Mo$_2$O$_5$ (dimolybdenum pentoxide) in C2/c was studied in r²SCAN+U, where its D$_{calc}$ equals 4.27 g/cc.
Within r2SCAN, CoAlB$_3$O$_7$(OH) in P2$_1$/m is found to have a D$_{calc}$ of 4.16 g/cc, an energy above the lowest-energy combination of other phases of 89 meV atom⁻¹ and a cohesive energy of 5.95 eV per atom.
Within r²SCAN+U, Ca$_3$V$_2$O$_7$ in Cmc2$_1$ is found to have a D$_{calc}$ of 4.00 g/cc.
Cr2GeTe3 in P-31m was studied in r²SCAN+rVV10, where its D$_{calc}$ equals 6.00 g/cc, its energy above the lowest-energy combination of other phases equals 211 meV atom⁻¹, its cohesive energy equals 3.35 eV per atom and its total DOS at the Fermi energy equals 0.52 per eV per atom.
Within r2SCAN, YCu in I41/amd is found to have a D$_{calc}$ of 5.84 g/cc, a cohesive energy of 4.22 eV per atom and a total DOS at the Fermi energy of 0.847 per eV per atom.
Within r2SCAN, MgPd$_6$Ga$_8$ in R$\bar{3}$ is found to have a D$_{calc}$ of 8.27 g/cc, an energy above the lowest-energy combination of other phases of 3 meV atom⁻¹, a cohesive energy of 3.84 eV per atom and a total DOS at the Fermi energy of 0.24 per eV per atom.
UCo in Fd$\bar{3}$m was studied in r2SCAN, where its D$_{calc}$ equals 16.65 g/cc, its cohesive energy equals 5.28 eV per atom and its total DOS at the Fermi energy equals 0.629 per eV per atom. In the lab, UCo (body-centered cubic, I213) shows a density of 15.37 g/cm³.
Within r²SCAN+rVV10, LaHfAsO$_6$ in P312 is found to have a D$_{calc}$ of 6.76 g/cc, an energy above the lowest-energy combination of other phases of 164 meV atom⁻¹ and a cohesive energy of 6.35 eV per atom.
Within r2SCAN, Gd2MgO4 in P21/m is found to have a D$_{calc}$ of 7.13 g/cc, an energy above the lowest-energy combination of other phases of 71 meV atom⁻¹ and a cohesive energy of 6.45 eV per atom.
Within r²SCAN+rVV10, NiNb$_6$S$_8$ in P$\bar{3}$ is found to have a D$_{calc}$ of 5.50 g/cc, an energy above the lowest-energy combination of other phases of 208 meV atom⁻¹, a cohesive energy of 5.71 eV per atom and a total DOS at the Fermi energy of 0.33 per eV per atom.
Within r2SCAN, Ag$_4$RuO$_5$ in R$\bar{3}$m is found to have a D$_{calc}$ of 8.05 g/cc, an energy above the lowest-energy combination of other phases of 203 meV atom⁻¹, a cohesive energy of 3.47 eV per atom and a total DOS at the Fermi energy of 0.52 per eV per atom.
Mn$_6$GaSiC$_2$ in Fm$\bar{3}$m was studied in r2SCAN, where its D$_{calc}$ equals 6.15 g/cc, its energy above the lowest-energy combination of other phases equals 76 meV atom⁻¹, its cohesive energy equals 4.33 eV per atom and its total DOS at the Fermi energy equals 0.29 per eV per atom.
Within r2SCAN, Ta6WBi in Pm-3 is found to have a D$_{calc}$ of 16.63 g/cc, a cohesive energy of 7.16 eV per atom and a total DOS at the Fermi energy of 0.667 per eV per atom.
Ba3Nb2Mo2O12 in R-3m was studied in PBEsol, where its D$_{calc}$ equals 6.39 g/cc, its energy above the lowest-energy combination of other phases equals 25 meV atom⁻¹ and its total DOS at the Fermi energy equals 0.24 per eV per atom.
Within r2SCAN, MgNb2O6 in Pbcn is found to have a D$_{calc}$ of 4.98 g/cc, an energy above the lowest-energy combination of other phases of -57 meV atom⁻¹ and a cohesive energy of 6.51 eV per atom. Experiment gives it a density of 4.99 g/cm³ (magnocolumbite).
Within r2SCAN, CaFeIn in I4/mmm is found to have a D$_{calc}$ of 5.18 g/cc, an energy above the lowest-energy combination of other phases of 356 meV atom⁻¹, a cohesive energy of 3.08 eV per atom and a total DOS at the Fermi energy of 0.49 per eV per atom.
Mg$_2$MoO$_5$ in P$\bar{1}$ was studied in r²SCAN+U, where its D$_{calc}$ equals 4.36 g/cc.
Within r²SCAN+rVV10, IrO(AsO$_4$) in P1 is found to have a D$_{calc}$ of 6.25 g/cc, an energy above the lowest-energy combination of other phases of 95 meV atom⁻¹ and a cohesive energy of 4.52 eV per atom.
Within r²SCAN+rVV10, Ag3PtSbTe4 in P21 (no spin) is found to have a D$_{calc}$ of 8.49 g/cc, a cohesive energy of 3.33 eV per atom and a total DOS at the Fermi energy of 0.207 per eV per atom.
ZrTaNb4Mn9Sn5 in I-4 was studied in r2SCAN, where its D$_{calc}$ equals 8.44 g/cc, its energy above the lowest-energy combination of other phases equals 97 meV atom⁻¹, its cohesive energy equals 4.32 eV per atom and its total DOS at the Fermi energy equals 0.53 per eV per atom.
Within r²SCAN+rVV10, BiTeS$_4$ in C2 (spin-unpolarized) is found to have a D$_{calc}$ of 4.94 g/cc and a cohesive energy of 3.02 eV per atom.
Within r2SCAN, MgFe2O4 in Fd-3m is found to have a D$_{calc}$ of 4.41 g/cc and a cohesive energy of 5.20 eV per atom. In experiments on it, the density is 4.51 g/cm³ (magnesioferrite, X-ray density, X-ray cell).
VCu3P2 in P21/m was studied in r²SCAN+rVV10, where its D$_{calc}$ equals 6.44 g/cc, its energy above the lowest-energy combination of other phases equals 108 meV atom⁻¹, its cohesive energy equals 4.33 eV per atom and its total DOS at the Fermi energy equals 0.21 per eV per atom.
Ba$_2$Y$_2$S$_5$ in C2/m was studied in r2SCAN, where its D$_{calc}$ equals 3.77 g/cc and its cohesive energy equals 5.40 eV per atom.